First-principles data

formula & system & method & remark & atomic s spin population ρ$_{s}$ in the PAW sphere [electrons] & l = 1 projected spin population in the atom's PAW augmentation sphere [electrons] \\
\hline
a-InGaZnO$_{4}$ obtained at a quenching rate of 270 K ps⁻¹ & O atom (neighbours Ga at 1.86 Å (which has 4 O), In at 2.04 Å (3 O), Zn at 2.06 Å (4 O); 2.55 Å from the defect) at an O vacancy holding one H (charge 0; as H on metal; the missing O was bonded to 2 In, 1 Ga and 1 Zn; nearest metals Ga at 1.8 Å, Zn at 1.8 Å, In at 2.3 Å, In at 3.5 Å and In at 3.6 Å) & LAK on r²SCAN geometries & a learned potential made the glass; this form is never the stable one in HSE06 & 0.005 & 0.089 \\